Simulation summary

HfNb₅Ta₂ (P4/mmm) by r²SCAN → shear modulus 36 GPa, tensile modulus 101 GPa
GaGe₄Ni₁₁O₂₄Si₂ (P3̄m1) by r²SCAN → shear modulus 79 GPa, tensile modulus 210 GPa
CaFLaO₃ (Cm) by r²SCAN → shear modulus 38 GPa, tensile modulus 101 GPa
PdRb₂ (Fm3̄m) by r²SCAN → shear modulus 5 GPa, tensile modulus 13 GPa
Ga₂SSi (R3m) by r²SCAN → shear modulus 31 GPa, tensile modulus 81 GPa
Fe2Si3 (Pbcn), no spin by r²SCAN → shear modulus 136 GPa, tensile modulus 334 GPa
B₁₅H₂Nd₂Sr (P4/mmm) by r²SCAN → shear modulus 93 GPa, tensile modulus 225 GPa
RuRhIn2 (Fm-3m) by r2SCAN+rVV10 → shear modulus 90.4 GPa, tensile modulus 233 GPa